1. BiRe2O6 (space group C2/c), r2SCAN structure, axes b < c < a: r2SCAN with spin–orbit coupling + Boltzmann transport with a constant mean free path (remark: not checked against measurements) transverse orbital magnetoresistance Δρ/ρ (averaged over three axes, with field times mean free path at 100 T nm) 1.1 %, transverse orbital magnetoresistance Δρ/ρ (averaged over three axes, with field times mean free path at 1000 T nm) 47 %, longitudinal orbital magnetoresistance Δρ/ρ (averaged over three axes, with field times mean free path at 100 T nm) 0.48 %, longitudinal orbital magnetoresistance Δρ/ρ (averaged over three axes, with field times mean free path at 1000 T nm) 15 %
2. aqueous-phase deprotonation [In(NH<sub>3</sub>)<sub>3</sub>(H<sub>2</sub>O)<sub>3</sub>]³⁺ → [In(NH<sub>3</sub>)<sub>3</sub>(OH)(H<sub>2</sub>O)<sub>2</sub>]²⁺ + H⁺: PBE0-D3(BJ)/SMD//B3LYP-D4 with 12 explicit outer waters (remark: the same calculation in ωB97M-V/SMD missed its lab check; the method's mean absolute error on like measurements is 2.2 log units) pKa at 25 °C 2.7
3. amorphous indium zinc oxide with an atomic In:Zn ratio of 1:3, O atom (bonded to 3 In and 1 Zn at 2.02 to 2.45 Å), pristine, quenched model 1: LAK on r2SCAN geometries (remark: such values missed their lab check; a learned potential made the glass) quadrupole coupling C_Q of ¹⁷O 3.88 MHz
4. ZnEt2 adsorbed on hydroxylated bixbyite In2O3(111), with 3.4 bridging OH per nm², coverage 0.56 per nm², reacted: split into ZnC2H5 (on O) and C2H5 (on O), 1 Zn-C bond opened: rev-vdW-DF2//r2SCAN+rVV10 (remark: not checked against measurements; electrons probably enter the slab's conduction band, so it's sensitive to the cell and method; other products may be lower) reactive adsorption energy from the gas (negative if exothermic) -1.94 eV
5. OH-terminated amorphous Ta<sub>2</sub>O<sub>5</sub> (4.7 OH nm⁻²), H2O adsorbed on a full inhibitor layer of acetic acid (bound by AcOH + OH* → C2H3O2* + H2O; 3.9 per nm²), 1.27 nm² surface unit cell, gas-phase pressure of 10 Pa: transition-state theory on ωB97M-V//r2SCAN+rVV10 (remark: r2SCAN+rVV10 missed its lab check on layers' densities and losses; includes a rearrangement of the surface; one patch of a glass that a learned potential made; the reference surface relaxed to a lower form; the slab has a lower form) log10 of the equilibrium fractional coverage by the intact molecule, ignoring reactions (250 °C) -3.4
6. a-In–Ga–Zn–O with cation ratio In:Ga:Zn = 1:1:2, Zn atom (bonded to 4 O; to 5 O without the defect; 2.18 Å from the defect) at an O vacancy holding one H (charge -1; as H on metal; the missing O was bonded to 1 In, 1 Ga and 2 Zn; nearest metals In at 1.7 Å, In at 2.1 Å, Zn at 2.2 Å, Ga at 2.7 Å and Zn at 3.2 Å): DFT (r2SCAN) (remark: not checked against measurements; a learned potential made the glass; metals trap two of the electrons, and in HSE06 such forms are almost never as stable as charge +1; includes a lasting rearrangement of the glass; without the cell's charged background, about 0.2 eV higher per unit of positive charge; with the core hole its sign may differ) initial-state Zn 1s binding-energy shift (relative to its element's mean in the defect-free film) 0.33 eV, initial-state Zn 1s binding-energy shift (relative to the same atom without the defect) 0.57 eV
7. monoclinic (P21/c) ZrO2 with Y on 3.12% of the cation sites, Ga on 3.12% of the cation sites and compensating vacancies on 1.56% of the O sites, stress-free, one quasi-random Zr30YGaO63 cell: HSE06 on r2SCAN+rVV10 geometries (remark: not checked against measurements) highest filled level relative to the polar Pca21 phase's (aligned at the anions) -0.01 eV, lowest empty level relative to the polar Pca21 phase's (aligned at the anions) 0.15 eV
8. diamond cubic elemental silicon, Nb<sub>i</sub> defect, charge state +1, S = 1, approximately C_3v symmetry: DD-PBE0 on HSE06 geometries (remark: sensitive to the k-mesh) net spin on all the Nb atoms 0.69 electrons, net spin on all the Si atoms 1.31 electrons
9. the gas-phase reaction HfCl → Hf + Cl: a collision-limit estimate on ωB97M(2)//PBE0-D3(BJ) (remark: not checked against measurements; spin-orbit coupling is treated only roughly) log10 of an upper bound on the high-pressure rate constant in s⁻¹ (200 °C) -37.4, log10 of an upper bound on the high-pressure rate constant in s⁻¹ (300 °C) -28.3, log10 of an upper bound on the high-pressure rate constant in s⁻¹ (400 °C) -21.9
10. surface reaction CH<sub>3</sub>N(C)CH<sub>2</sub>CH<sub>2</sub>N(C)CH<sub>2</sub>_ads → CH<sub>3</sub>N(C)CH<sub>2</sub>CH<sub>2</sub>NC_ads + CH<sub>2</sub>_ads at the Al/Co-terminated (110) surface of CoAl: RPBE//rev-vdW-DF2 activation barrier from the adsorbed reactant 0.75 eV
11. gaseous MoBr5, name: molybdenum pentabromide: PBE0-D3(BJ)//ωB97X-D3(BJ) (remark: not checked against measurements; a ground state's spin is unsure) adiabatic ionization energy 8.75 eV
12. single gas-phase pair of neutral V and Te atoms, different orbitals for different spins, lowest state found: scalar-relativistic r2SCAN expectation value of S² (0.7 Å apart) 0.78, expectation value of S² (0.8 Å apart) 0.75, expectation value of S² (0.9 Å apart) 0.75, expectation value of S² (1 Å apart) 0.77, expectation value of S² (1.1 Å apart) 8.77, expectation value of S² (1.2 Å apart) 8.77
13. fcc-Ir(111)/N/fcc-Ir(111) with an interfacial N areal density of 6.9 nm⁻², layers listed bottom to top, parallel close-packed rows, the two electrodes aligned: DFT (r2SCAN) (remark: this method missed its lab check; an idealized interface) work of separation (at the weakest cut) 2.73 J/m²
14. gaseous PO2F⁺, doublet, cation of: fluorodioxophosphorus: ωB97X-D3(BJ) harmonic wavenumber (mode 1 of 6 in ascending order) 278 cm-1, harmonic wavenumber (mode 2 of 6 in ascending order) 373 cm-1, harmonic wavenumber (mode 3 of 6 in ascending order) 380 cm-1, harmonic wavenumber (mode 4 of 6 in ascending order) 890 cm-1, harmonic wavenumber (mode 5 of 6 in ascending order) 1099 cm-1, harmonic wavenumber (mode 6 of 6 in ascending order) 1449 cm-1
15. m-zirconium(IV) oxide, Zn<sub>Zr</sub> defect, q = -2, defect density 1×10²⁰ cm⁻³, without phonon-carrier scattering, orientational average: r2SCAN + T-matrix and Boltzmann transport (remark: this method missed its lab check on dopants that give free carriers; the defect's scattering is probably a little low; the host's anharmonic force constants fit less well than usual) lattice thermal conductivity at 300 K (free paths limited by boundaries to 20 nm) 4.47 W/(m K), lattice thermal conductivity at 300 K (free paths limited by boundaries to 100 nm) 6.15 W/(m K), lattice thermal conductivity at 300 K (free paths limited by boundaries to 1000 nm) 7.88 W/(m K)
16. a-In-Ge-O with an In:Ge atomic ratio of 5:1: DFT (r2SCAN) (remark: a learned potential made the glass; not checked against measurements; sensitive to soft modes) ionic part of the static dielectric constant 11.2
17. a-In–Ga–Zn–O with cation ratio In:Ga:Zn = 1:2:1, O atom (bonded to 1 In and 2 Ga; 2.95 Å from the defect) at an O vacancy (charge 0; the missing O was bonded to 1 In, 1 Ga and 1 Zn; nearest metals Ga at 1.6 Å, Zn at 1.8 Å, In at 2.0 Å, Zn at 3.4 Å and Ga at 3.5 Å): LAK on r2SCAN geometries (remark: such values missed their lab check; a learned potential made the glass) quadrupole coupling C_Q of ¹⁷O 4.69 MHz
18. As substituting for one Mo atom at a depth of 2.4 Å in Si-terminated hexagonal MoSi<sub>2</sub>(10-11): r2SCAN+rVV10 on rescaled rev-vdW-DF2 geometries (remark: the same calculation in rev-vdW-DF2 missed its lab check on pure metals; metastable, as a structure with a displaced host atom lies over 1 eV lower) substitution energy (As taken from gaseous AsH3 minus 3/2 H2, Mo returned to solid Mo) 3.71 eV, segregation energy (from the like site 4.6 Å deep, negative if this site is favored) -0.88 eV
19. amorphous In-Ga-Zn oxide (In:Ga:Zn = 3:1:1), In atom (bonded to 5 O and 1 H; to 6 O without the defect; 2.29 Å from the defect) at an O vacancy holding one H (charge +1; as H on metal; the missing O was bonded to 3 In and 1 Ga; nearest metals Ga at 2.0 Å, In at 2.3 Å, In at 2.4 Å, In at 2.5 Å and In at 2.9 Å): HSE06 on r2SCAN geometries (remark: such values missed their lab check, which had only other elements; a learned potential made the glass) quadrupole coupling C_Q of ¹¹⁵In -246 MHz
20. organosilicate glass (SiCOH) with CH3/Si = 1 (Si<sub>22</sub>C<sub>22</sub>O<sub>33</sub>H<sub>66</sub> model), reaction Si-CH3 + H2 → Si-H + CH4 of one molecule with one Si-CH3 bond, single representative site, Si-C length 1.84 Å, attacked Si coordination 3 O + 1 C, leaving C coordination 3 H + 1 Si, angles at C of 110, 111 and 113 deg to the bond, intact molecule beside it: r2SCAN+rVV10 (remark: the glass is a bond-switching model) Bader charge of the attacked Si 3.15 e, Bader charge of the leaving C -0.75 e, Bader charge of the molecule's attacking H -0.03 e, Bader charge of the transferred H 0.03 e
21. SiO2 on Si(001) (model 3), Si atom (bonded to 3 O at 1.61 to 1.64 Å and 1 Si at 2.40 Å; 1.2 Å from the defect's centre; 3.3 Å into the amorphous SiO2 from the interface) at an O vacancy (charge 0; 2.7 Å into the amorphous SiO2 from the interface) in a stack: HSE06 ΔSCF (remark: atoms' shifts narrowly missed their lab check; one small model of the interface; the frozen core made Si's shifts 12% too large in test molecules) core-level Si 2p binding-energy shift (relative to the same atom without the defect) -0.72 eV
22. bare rutile GeO2(110), recoil ejection of O from the surface, outermost O atom with 2 O-Ge bonds to the surface, recoil along the outward surface normal, 1.07 nm² cell, 0 K: DFT (r2SCAN) mean length of its O-Ge bonds to the surface (before the kick) 1.80 Å, Bader charge of the kicked O (before the kick) -1.13 e, mean Bader charge of the Ge bonded to it (before the kick) 2.37 e
23. OH-terminated α-cristobalite SiO<sub>2</sub>(101) with 4.9 single Si-OH groups per nm², band of the rock of CH3 bonded to C (mixed with the wag of CH2 bonded to C and Si; C-C stretch of CH2 bonded to C and Si; the higher in wavenumber of 2 such; one mode per cell) at the reacting site after the step O-H* + Si(nPr)Cl3 → O-Si(nPr)Cl2* + HCl, 1.6 nm² surface cell: DFT-PBEsol (remark: such values missed their lab check in r2SCAN+rVV10; the product may have lower forms) harmonic wavenumber 1056 cm-1
24. the reaction SiCl* → Cl* + Si* on Si-terminated tetragonal WSi2(112): harmonic transition-state theory on optB88-vdW//rev-vdW-DF2 (remark: the same calculation in rev-vdW-DF2 missed its lab check on barriers) log10 of the forward rate constant in s⁻¹ (200 °C) 9.0, log10 of the forward rate constant in s⁻¹ (300 °C) 9.6, log10 of the forward rate constant in s⁻¹ (400 °C) 10.0, log10 of the backward rate constant in s⁻¹ (300 °C, per site at unit coverages) 4.7
25. organosilicate glass (SiCOH) with CH2 as a quarter of its bridges (modelled as Si32C16O48H32), reaction Si-O + NH3 → Si-NH2 + H-O of one molecule with one Si-O bond, lowest found in a search over such bonds: r2SCAN on r2SCAN+rVV10 geometries (remark: the same calculation in r2SCAN+rVV10 missed its lab check on reaction energies; the glass is a bond-switching model) reaction energy (from the free gas and the empty glass, negative if favourable) 0.35 eV
26. C15 Al2Sc (space group Fd-3m), averaged over orientations, single crystal with fully diffuse surfaces: RPBE + a Boltzmann size-effect model (remark: not checked against measurements; its bulk resistivity comes from a calculation that missed its lab check) square-wire resistivity at 295 K (5 nm wide) 47.2 μΩ cm, square-wire resistivity at 295 K (10 nm wide) 32.8 μΩ cm, square-wire resistivity at 295 K (20 nm wide) 25.6 μΩ cm, square-wire resistivity at 295 K (50 nm wide) 21.5 μΩ cm
27. clean (110) surface of tungsten, trimethylaluminium adsorbed, 1.13 nm² surface unit cell, gas-phase pressure of 10 Pa: transition-state theory on optB88-vdW//r2SCAN+rVV10 (remark: not checked against measurements) log10 of the equilibrium fractional coverage by the intact molecule, ignoring reactions (250 °C) -0.1
28. gas-phase dissociation B(CH2Ph)Cl2 → B(CH2Ph)Cl + Cl: B2GP-PLYP-D3(BJ)//ωB97X-D3(BJ) (remark: not checked against measurements) bond dissociation energy at 0 K 5.16 eV
29. attack of F⁻(aq) that cleaves the Ti–O linkage in Ti(OH)<sub>3</sub>–OSi(OH)<sub>3</sub> (a molecular model of titanium silicate), plus 3 explicit H2O, etchant conc. 1 M, route beginning with attachment of the incoming group to the metal: PBE0-D3(BJ)/SMD//B3LYP-D4 (remark: this method missed its lab check; includes the metal's uptake of water; the metal may hold too few waters; forms with a further bridge, which can be much lower, were left out) Gibbs energy of the reactant complex relative to the separated reactants (25 °C) -9.6 kJ/mol, Gibbs energy of the first transition state relative to the separated reactants (Ti-F forms, 25 °C) 9.0 kJ/mol, Gibbs energy of the first intermediate relative to the separated reactants (with the bond whole and a new group other than water on the metal, 25 °C) -31.4 kJ/mol, Gibbs energy of the second transition state relative to the separated reactants (2 H transfers, 25 °C) 15.1 kJ/mol, Gibbs energy of the second intermediate relative to the separated reactants (with the bond whole and a new group other than water on the metal, 25 °C) 3.1 kJ/mol, Gibbs energy of the third transition state relative to the separated reactants (Ti-O breaks, 25 °C) 8.4 kJ/mol
30. gaseous NiCl2(AsH3), name: (arsine)dichloronickel: ωB97M-V without VV10//ωB97X-D3(BJ) (remark: not checked against measurements) mean static electronic polarizability 13.3 Å³
31. breakdown of CH<sub>3</sub>CH<sub>2</sub>C(C)(O)CHCC already adsorbed on ruthenium (10-15) into CH<sub>3</sub>CH<sub>2</sub>C(C)O* and CHCC*: optB88-vdW//rev-vdW-DF2 (remark: not checked against measurements) reaction energy (each species adsorbed separately) -0.46 eV
32. h-boron nitride (space group P6<sub>3</sub>/mmc, hexagonal), C<sub>B</sub> defect, at the measured lattice, charge 0, spin 1/2, about C3v symmetry, nucleus: N with 1 C at 1.41 Å and 2 B at 1.45 Å, 1.41 Å from the atom with the most spin, mean of 3 alike: hybrid DFT (HSE06) principal ¹⁴N hyperfine value (smallest in size) -1.72 MHz, principal ¹⁴N hyperfine value (middle in size) -6.58 MHz, principal ¹⁴N hyperfine value (largest in size) -6.69 MHz, core-polarization part of the isotropic ¹⁴N hyperfine coupling -0.36 MHz